First-principles data

Formula	Symmetry	Method	Elastic shear modulus [GPa]	Modulus of elasticity [GPa]	Poisson's coefficient ν	Density ρ [g/cm3]	Bulk modulus B [GPa]	Universal anisotropy index A^U
Y2PdCuGa4	Amm2	r2SCAN	60.7	152	0.25	7.26	101	0.34
TiNb2S6	C2/m	r²SCAN+rVV10	33.3	80.8	0.21	4.06	37.5	3.8
La2MgZn4Si3	P-4m2	r2SCAN	52.3	129	0.23	5.60	81.1	0.23
Hf2NiGe2	C2/m	r2SCAN	82.0	210	0.28	11.4	161	0.45
Zr2Rh3Al	P6_3/mmc	r2SCAN	61.6	166	0.35	8.80	185	3.0
SrPt3In2	P6/mmm	r2SCAN	57.1	148	0.29	11.9	116	0.16
Fe2Ga9	P2_1/c	r2SCAN	48.1	120	0.25	7.09	76.6	1.2
Sr2Cu3Al6	P-62m	r2SCAN	37.9	95.5	0.26	4.01	65.7	0.11
BaBi7Ti6O24	P1	r2SCAN	53.5	133	0.24	7.57	83.6	0.59
Ni6RhIr	P-6m2	r2SCAN	73.6	200	0.36	11.6	238	0.63
BaCaAg2As2	P-3m1	r²SCAN+rVV10	35.3	88.1	0.25	6.16	54.8	0.73
LaPdAuGe2	P4/nmm	r2SCAN	42.1	112	0.33	9.69	111	0.38